Calculated properties

At the rVV10 level, triclinic C27H22N2O (space group P-1, triclinic) (pressurized to 1 GPa) shows a calculated bandgap of 1.80 eV.

At the DFT-PBEsol level, orthorhombic palladium platinum boride PdPtB (space group Pmn21, orthorhombic) shows a calculated bandgap of 0.00 eV.

According to DSH, tetragonal sodium magnesium titanium sulfide Na2MgTiS4 (space group I-42m, tetragonal) has a calculated bandgap of 3.57 eV.

According to vdW-DF-cx, double perovskite MgLa2GeO6 has a calculated bandgap of 4.42 eV.

At the TPSSh level, rhombohedral In3Al2N2P3 (space group R3m, rhombohedral) ((0001) plane strained biaxially by -3%) shows a calculated bandgap of 0.36 eV.

According to DSH, GaAl4P2As3 (space group I-4m2) has a calculated bandgap of 2.35 eV.

At the B3LYP level, hexagonal HfSiC2 (space group P63mc, hexagonal) shows a calculated bandgap of 2.22 eV.

Experiment gives Cu3AsSe4 (I-42m) a band gap of 0.88 eV (298 K). At the DFT-PBEsol level, famatinite-type Cu3AsSe4 shows a calculated bandgap of 0.00 eV.